1. MgCu2In2S5 (space group Cm), (010) surface, 5.9 Å film: HLE16 work function 5.78 eV
2. SrMgNiGa (space group R3m), (11-20) surface, 4.2 Å film: DFT (PBEsol) work function 3.30 eV
3. Co2AgAl3 (space group P4/mmm), (110) surface, 8.0 Å film: DFT (LDA) work function 4.91 eV
4. PdAuSnSb (space group P3m1), (11-20) surface, 4.2 Å film: r²SCAN+SOC work function 4.28 eV
5. Y2RuF2 (space group I4/mmm), (100) surface, 7.0 Å film: DFT (r2SCAN) (remark: doubtful) work function 3.27 eV
6. La2Mn2CGe2 (space group C2/m), (010) surface, 10.2 Å film: DFT (r2SCAN) (remark: doubtful) work function 3.56 eV
7. MgNiIn (space group Pnma), (100) surface, 4.3 Å film: HSE12s+SOC work function 3.53 eV
8. FePt2, (10-10) film, about 13 Å thick, with Ru for the outermost Fe: SOGGA work function 5.39 eV
9. Fe5As (space group Cmmm), (010) surface, 17.8 Å film: hybrid DFT (HSE06) (remark: doubtful) work function 4.56 eV
10. PdNi3B2 (space group Fmm2), (110) surface, 3.7 Å film: vdW-DF work function 4.64 eV
11. RuRh3 (space group I4/mmm), (100) surface, 3.8 Å film: hybrid DFT (HSE06) work function 4.82 eV
12. CuNb2Se6, Sb substituting for Se (site 2 of 3) in a sheet, 1 in 18: DFT (PBEsol) (remark: doubtful) work function 5.08 eV